Computed values

Task: estimate the HSE06 result for Ta2Nb5 (R-3m).
Answer: density of states within about 0.2 eV of the Fermi energy 1.143 states/eV per atom

Q: What does HSE06 give for the (010) facet of CdHgTe₄Zn₂ (Cm, #8) (slab thickness = 6.6 Å)?
A: The IP is 5.81 eV.

Q: What does HISS give for a sheet of ScOCl (Pmmn) (1 layer)?
A: The calculated E_gap is 6.90 eV.

Q: What does HSE06 give for Al₃AuLa₂Zn₄ (P4̄m2, #115)?
A: The density of states within about 0.4 eV of the Fermi energy is 0.382 states/eV per atom.

Task: estimate the HSE06 result for a silver substitutional on cadmium (next to 4 S) in Cd₃Mg₂S₄Te (I4̄m2, #119) (substitution level 1/15) (remark: doubtful: the k-mesh, or the interpolation on it, may be too coarse).
Answer: calculated widest band gap in the vicinity of the Fermi level 1.597 eV and net spin magnetisation per cell 1 Bohr magnetons

Q: What does rMS-RPBEl give for the (100) facet of Pd₂SiY (Pnma, #62) (slab thickness = 10.9 Å)?
A: The WF is 4.24 eV.

Q: What does WC give for neutral antisite tin on the indium sublattice (site 1 of 2) in In₂Se₄SnY (P2/m, #10) (32-atom supercell, elemental reference states) (remark: doubtful: it includes the strain energy of another functional's geometry)?
A: The energy of formation is -0.24 eV.

Q: What does rVV10 give for a titanium substitutional on hafnium (10-fold site) in Hf₃Te₂ (I4/mmm, #139) (6.67% Ti doping)?
A: The density of states within about 0.4 eV of the Fermi energy is 0.690 states/eV per atom.

Q: What does HSE03 give for a sheet of HfPtS3Se (Pm) (1 layer)?
A: The calculated smallest valence-to-conduction band gap at the same k-point is 1.903 eV and the mh* (harmonic average over directions) is 0.590 mₑ.

Q: What does r2SCAN give for Cd₂EuSb₂ (P3̄m1, #164)?
A: The density of states within about 0.2 eV of the Fermi energy is 0.205 states/eV per atom, the DOS spin polarization near EF is 90.60 % and the maximum spin magnetic moment on a single atom is 6.958 Bohr magnetons.

Q: What does r2SCAN give for Pd substituting for Pt (site 2 of 3) in Pt5Cu3 (R-3m) (5% Pd)?
A: The a-axis lattice constant is 5.442 angstrom, the unit-cell parameter c is 13.14 angstrom, the average distance from the dopant site to its 12 nearest neighbors is 2.707 angstrom and the volume change per atom is -0.111 %.

Q: What does PBEsol give for a nickel substitutional on aluminum (site 3 of 3) in Ag₄Al₃ (I4mm, #107) (substitution level 1/15)?
A: The ΔE_sub is -0.98 eV.

Q: What does PBEsol give for Co₂NiRu (R3m, #160)?
A: The V/N is 11.3 Å3/atom.

Task: estimate the r2SCAN result for the (100) facet of Co₃NiPt₄ (I4/mmm, #139) (slab thickness = 7.5 Å).
Answer: surface energy 2.20 J m⁻²

Q: What does PBEsol give for the (101̄0) facet of Cu₃Ge₂La (P6₃/mmc, #194) (slab thickness = 7.1 Å)?
A: The surface energy is 1.47 J m⁻².

Q: What does r2SCAN give for an iridium substitutional on antimony in Cu₃SbSe₄ (I4̄2m, #121) (substitution level 1/4)?
A: The a-axis lattice constant is 5.614 angstrom, the unit-cell parameter c is 11.21 angstrom, the average distance from the dopant site to its 4 nearest neighbors is 2.377 angstrom and the volume change per atom is -2.486 %.

Task: estimate the r2SCAN result for an indium substitutional on magnesium in CuGaLaMg (F4̄3m, #216) (substitution level 1/8).
Answer: a-axis lattice constant 6.996 angstrom, average distance from the dopant site to its 8 nearest neighbors 3.072 angstrom and volume change per atom -0.024 %

Q: What does vdW-DF2 give for a sodium substitutional on mercury in AgCuGeHgTe₄ (I4̄, #82) (substitution level 1/5)?
A: The ΔE_sub is -1.33 eV.

Q: What does LDA give for a neutral gallium vacancy (site 3 of 4) in AlAsGa₂P₂ (P1, #1) (supercell size: 24 atoms)?
A: The calculated widest band gap in the vicinity of the Fermi level is 1.026 eV and the calculated E_gap (HOMO-LUMO) is 0.000 eV.

Q: What does HSE06 give for FePt₂Ta (I4/mmm, #139)?
A: The calculated E_gap is 0.00 eV.

Q: What does PBEsol give for the (001) surface of Ni2Cu13 (P-1) (13.9 Å film)?
A: The WF is 4.56 eV.

Task: estimate the PBEsol result for ordered PbTe₀.₈₇₅Se₀.₁₂₅ (Fmm2, #42).
Answer: calculated density 8.214 g/cm^3, mean nearest-neighbour distance 3.179 angstrom, a-axis lattice constant 8.886 angstrom, unit-cell edge length b 15.57 angstrom, unit-cell parameter c 15.37 angstrom and mean separation ⟨d⟩ between tellurium and its 6 closest neighbors 3.234 angstrom

Task: estimate the PBEsol result for the (100) facet of ordered Ga₀.₆Al₀.₄Sb (C2, #5) (slab thickness = 9.7 Å).
Answer: surface energy 0.70 J m⁻²

Q: What does v2-sregTM give for hexagonal B₂Hf?
A: The density of states within about 0.4 eV of the Fermi energy is 0.099 states/eV per atom.

Task: estimate the r2SCAN+D3(BJ) result for Hf2PtSe4Te2 (Cm).
Answer: calculated E_gap 0.35 eV

Task: estimate the PET-MAD-S 1.6 (machine-learned potential) result for the (001) facet of Pt₆SiY₂ (C2/m, #12) (slab thickness = 11.7 Å).
Answer: surface energy 0.98 J m⁻²

Task: estimate the r2SCAN+rVV10 result for Rb2ReBr6 (Fm-3m) (remark: not the ground state).
Answer: maximum spin magnetic moment on a single atom 2.203 Bohr magnetons

Q: What does rSCAN give for Al₈Nb₂₃Re (I4̄m2, #119)?
A: The density of states within about 0.4 eV of the Fermi energy is 1.126 states/eV per atom.

Task: estimate the r2SCAN result for the (100) facet of FeNb₂Ta₃ (Cmmm, #65) (slab thickness = 9.0 Å).
Answer: density of states within about 0.2 eV of the Fermi energy 0.997 states/eV per atom, DOS spin polarization near EF 9.01 % and maximum spin magnetic moment on a single atom 2.479 Bohr magnetons

Task: estimate the HSE06+D3(BJ) result for In₂S₅Zn₂ (R3m, #160).
Answer: calculated E_gap 0.90 eV
In experiments on it, the band gap is 2.65 eV (IIIa, 77 K, direct, E perpendicular to c, reflection).

Q: What does HSE06 give for the (101) facet of CaMnSb₂ (P4/nmm, #129) (slab thickness = 11.9 Å) (remark: not the ground state; doubtful)?
A: The WF is 4.46 eV.

Task: estimate the HSE06 result for the (101) surface of Ti5Te4 (I4/m) (13.8 Å film).
Answer: density of states within about 0.2 eV of the Fermi energy 0.527 states/eV per atom